Sr$_2$TaNO$_3$ [Immm], pressure: 2 GPa | BEEF-vdW | calculated lowest direct band-gap energy E$_{dir}$: 0.780 eV
Zr$_2$Ti$_2$Ag [Cmmm] | optB88-vdW (remark: doubtful: it includes the strain energy of another functional's geometry) | enthalpy of formation: 0.00 eV/atom
C$_6$HCl$_2$N$_3$O$_6$ [C2], pressure: 1.5 GPa | r²SCAN+D3(BJ) | mean atomic volume: 12.3 A^3/atom
NpC$_6$ [P4/mmm] | DFT-PBEsol (remark: not the ground state) | total magnetic moment per atom: 0.00 μ_B/atom
Ba2CuSi2O7 [P-421m], at 4 GPa | r²SCAN0 | highest spin moment of any atom: 0.820 Bohr magnetons
rhombohedral LaFeO$_3$ [R-3c], uniaxial ε_[11-20] = +2%, ε$_⊥$ = 0 | DFT (LDA) (remark: doubtful: the cells may differ in a second way, such as a distortion that only some of them made, so their differences needn't come from the stated change) | electronic DOS in a window of about ±0.2 eV centered on the Fermi energy: 0.480 states/eV per atom | spin polarization ratio near the Fermi energy: -47.21 %
Ni$_8$Zr$_5$Ti$_3$ [I4/mmm], +2.25% shear, axes [100] and [001] | PET-MAD-S 1.6 (machine-learned potential) | total energy per atom referenced to zero strain: 0.344 meV atom⁻¹ | shearing stress (τ): 0.329 GPa
MgTa2S4 [Imm2], at 4 GPa | TPSSh | calculated lowest direct band-gap energy E$_{dir}$: 0.979 eV
Pb$_2$CoTeO$_6$ [R-3], uniaxial ε_[0001] = +3.6%, ε$_⊥$ = 0 | PET-OMat-S (machine-learned potential) | total energy per atom referenced to zero strain: 10.09 meV atom⁻¹ | uniaxial stress (+ tensile, − compressive): 6.364 GPa
WIr$_2$Co [P4/mmm] | MACE-MPA-0 (machine-learned potential) | mean atomic volume: 13.8 A^3/atom
AcRuCoO$_6$ [P-31c] | DFT-PBEsol | electronic DOS in a window of about ±0.4 eV centered on the Fermi energy: 0.529 states/eV per atom | spin polarization ratio near the Fermi energy: 26.15 % | highest spin moment of any atom: 1.250 Bohr magnetons | relative energy vs. P312 ordering: -0.151 meV atom⁻¹
IrPt$_5$ [C2/m], pressure: 8 GPa | DFT-HSE06 | mean atomic volume: 14.6 A^3/atom
Ag$_2$LaRh [Cmcm] | DFT-PBEsol | mean atomic volume: 20.5 A^3/atom
CrAl$_4$ [I4/m], treated as non-magnetic | DFT (LDA) (remark: doubtful: it includes the strain energy of another functional's geometry) | ΔE vs. ferromagnetic start: -1.61 meV per Cr atom
CaMnTeSO8 [P3m1] | DFT-r2SCAN | total magnetic moment per atom: 0.42 μ_B/atom
Hf$_6$GaAs$_2$ [P3] | DFT-r2SCAN | enthalpy of formation: -0.76 eV/atom